{"formula": "Ru(acac)3/Cu(111) (bare surface)", "case": "adsorbed as the whole molecule, 0.67 per square nanometre", "xc": "r2SCAN+rVV10", "shortest bond from adsorbate C to surface Cu [Å]": 2.15, "shortest bond from adsorbate O to surface Cu [Å]": 1.98, "largest change in C-C bond length on adsorption [Å]": 0.097, "maximum change in Ru–O bond length upon adsorption [Å]": 0.067, "maximum change in C–O bond length upon adsorption [Å]": 0.059}
{"formula": "atomic C adsorbed on Al-terminated θ-CuAl2(001)", "xc": "rev-vdW-DF2", "shortest C–Cu bond length between adsorbate and surface [Å]": 2.01, "shortest C–Al bond length between adsorbate and surface [Å]": 2.07}